Computed values

| formula | theory | remark | result |
|---|---|---|---|
| ZrON glass (34.2 at.% Zr, 60.5 at.% O and 5.3 at.% N) | r2SCAN with HSE06's shift | a learned potential made the glass | calculated Tauc gap 4.03 eV; refractive index at 633 nm 2.247 |
| silicon yttrium oxide glass (Si$_{0.84}$Y$_{0.16}$O$_{1.92}$) | r2SCAN with HSE06's shift | a learned potential made the glass | calculated Tauc gap 6.70 eV; refractive index at 633 nm 1.557 |
| SiAlHfON glass (13.5 at.% Si, 13.2 at.% Al, 10.9 at.% Hf, 49.9 at.% O and 12.5 at.% N) | r2SCAN with HSE06's shift | a learned potential made the glass | calculated Tauc gap 4.79 eV; refractive index at 633 nm 1.853 |
| amorphous Si61Al15Ti15B9 oxide | r2SCAN with HSE06's shift | a learned potential made the glass | calculated Tauc gap 4.49 eV; refractive index at 633 nm 1.604 |
| amorphous Zr50Si40Sc10 oxide | r2SCAN with HSE06's shift | a learned potential made the glass | calculated Tauc gap 5.43 eV; refractive index at 633 nm 1.916 |
| hafnium aluminum titanium oxide glass (Hf$_{0.59}$Al$_{0.3}$Ti$_{0.11}$O$_{1.85}$) | r2SCAN with HSE06's shift | a learned potential made the glass | calculated Tauc gap 4.27 eV; refractive index at 633 nm 2.002 |
| hafnium tantalum titanium lanthanum oxide glass (Hf$_{0.27}$Ta$_{0.27}$Ti$_{0.24}$La$_{0.22}$O$_{2.025}$) | r2SCAN with HSE06's shift | a learned potential made the glass | calculated Tauc gap 4.49 eV; refractive index at 633 nm 2.142 |
| Ge-Te-As glass (33 at.% Te and 27 at.% As, balance Ge) | r2SCAN with HSE06's shift | a learned potential made the glass; this method failed a lab check: Tauc gap, between like materials | calculated Tauc gap 0.441 eV |
| amorphous Si73Na20Zr7 oxide | r2SCAN with HSE06's shift | a learned potential made the glass | calculated Tauc gap 6.36 eV; refractive index at 633 nm 1.531 |
| amorphous La32Nb28Zr28Bi12 oxide | r2SCAN with HSE06's shift | a learned potential made the glass | calculated Tauc gap 4.17 eV; refractive index at 633 nm 2.175 |
| HfBaAlON glass (29.9 at.% Hf, 5.2 at.% Ba, 1.8 at.% Al, 53.6 at.% O and 9.5 at.% N) | r2SCAN with HSE06's shift | a learned potential made the glass | calculated Tauc gap 4.01 eV; refractive index at 633 nm 2.120 |
| amorphous Sn70Hf30 oxide | r2SCAN with HSE06's shift | a learned potential made the glass | calculated Tauc gap 2.98 eV; refractive index at 633 nm 2.056 |
| aluminum magnesium zirconium silicon oxide glass (Al$_{0.5}$Mg$_{0.25}$Zr$_{0.16}$Si$_{0.09}$O$_{1.5}$) | r2SCAN with HSE06's shift | a learned potential made the glass | calculated Tauc gap 5.72 eV; refractive index at 633 nm 1.759 |
| tantalum silicon hafnium oxide glass (Ta$_{0.58}$Si$_{0.25}$Hf$_{0.17}$O$_{2.29}$) | r2SCAN with HSE06's shift | a learned potential made the glass | calculated Tauc gap 4.84 eV; refractive index at 633 nm 1.907 |
| lanthanum tantalum oxide glass (La$_{0.5}$Ta$_{0.5}$O$_2$) | r2SCAN with HSE06's shift | a learned potential made the glass | calculated Tauc gap 5.09 eV; refractive index at 633 nm 2.068 |
| amorphous Ge22Ag6Se43Te29 | r2SCAN with HSE06's shift | a learned potential made the glass; this method failed a lab check: Tauc gap, between like materials | calculated Tauc gap 1.01 eV |
| zirconium tantalum niobium oxide glass (Zr$_{0.53}$Ta$_{0.32}$Nb$_{0.15}$O$_{2.235}$) | r2SCAN with HSE06's shift | a learned potential made the glass | calculated Tauc gap 4.57 eV; refractive index at 633 nm 2.173 |
| hafnium zirconium aluminum oxide glass (Hf$_{0.41}$Zr$_{0.32}$Al$_{0.27}$O$_{1.865}$) | r2SCAN with HSE06's shift | a learned potential made the glass | calculated Tauc gap 5.33 eV; refractive index at 633 nm 2.052 |
| HfAlBaON glass (21.7 at.% Hf, 9.9 at.% Al, 6.5 at.% Ba, 56.4 at.% O and 5.6 at.% N) | r2SCAN with HSE06's shift | a learned potential made the glass | calculated Tauc gap 4.38 eV; refractive index at 633 nm 1.954 |
| amorphous Al55Y30Si9Hf6 oxide | r2SCAN with HSE06's shift | a learned potential made the glass | calculated Tauc gap 5.97 eV; refractive index at 633 nm 1.796 |
| Al-doped La$_2$O$_3$ glass (11 cation % Al) | r2SCAN with HSE06's shift | a learned potential made the glass | calculated Tauc gap 5.02 eV; refractive index at 633 nm 2.056 |
| Se-Sb-S-Ge glass (28 at.% Sb, 20 at.% S and 10 at.% Ge, balance Se) | r2SCAN with HSE06's shift | a learned potential made the glass; this method failed a lab check: Tauc gap, between like materials | calculated Tauc gap 1.75 eV |
| HfZrYON glass (15.6 at.% Hf, 12.4 at.% Zr, 7.4 at.% Y, 59.4 at.% O and 5.2 at.% N) | r2SCAN with HSE06's shift | a learned potential made the glass | calculated Tauc gap 4.03 eV; refractive index at 633 nm 2.165 |
| silicon boron phosphorus oxide glass (Si$_{0.71}$B$_{0.24}$P$_{0.05}$O$_{1.905}$) | r2SCAN with HSE06's shift | a learned potential made the glass | calculated Tauc gap 8.03 eV; refractive index at 633 nm 1.463 |